PH3 on the bare TiC(100) surface, adsorbed as the whole molecule, 0.82 per square nanometre by r2SCAN+rVV10 (remark: at best metastable, as a reacted form is lower in r2SCAN+rVV10) → shortest bond from adsorbate P to surface Ti 2.65 Å, largest Δr(P–H) upon adsorption -0.005 Å